DFT results

| Crystal | Space group | Case | Method | Remark | Result | expt. |
|---|---|---|---|---|---|---|
| CaGe4O9 | P321 | - | hybrid DFT (HSE06) | - | theoretical least direct gap 5.19 eV; density 4.57 g/cm³; energy above competing phases 49 meV/atom | CaGe4O9 (hexagonal): density 4.61 g/cm³ |
| LaP7 | P21/c, #14 | - | hybrid DFT (HSE06) | - | theoretical band gap 1.42 eV | - |
| rorisite (calcium chlorofluoride) | - | - | DFT (r2SCAN) | - | bulk modulus 56 GPa | - |
| LiDy4S5 | I4/m, #87 | - | r2SCAN+rVV10 | - | volume 20.3 Å³/atom | - |
| Sc2FeIr5B2 | P4/mbm, #127 | - | DFT (r2SCAN) | - | formation energy -0.81 eV/atom | - |
| Hf2Be2Ga | P4/mbm, #127 | - | DFT (r2SCAN) | - | magnetic moment 0.00 μB/atom | - |
| MgZr3N | Pmn21, #31 | - | DFT (r2SCAN) | - | magnetic moment 0.00 μB/atom | - |
| Nb6IrGa | Pm-3, #200 | - | DFT (r2SCAN) | −2.68 eV and −2.49 eV on other faces | adsorption energy of F by r2SCAN -2.421 eV | - |
| Cr5Si3 | I4/mcm, #140 | - | DFT-PBEsol | - | bulk modulus 244 GPa | - |
| LiYCu2Sb2 | P-3m1, #164 | (0001)-oriented surface | DFT (r2SCAN) | - | adsorption energy of O by r2SCAN -0.154 eV | - |
| Ru15CuB24 | P3m1, #156 | - | DFT (r2SCAN) | - | density 8.18 g/cm³; energy above competing phases 51 meV/atom; cohesive energy 6.46 eV/atom; states at Fermi level 0.19 per eV per atom | - |
| Ag8BiGa7O16 | P1 | - | r2SCANh | - | theoretical band gap with spin-orbit coupling 1.85 eV; density 6.74 g/cm³; energy above competing phases 95 meV/atom | - |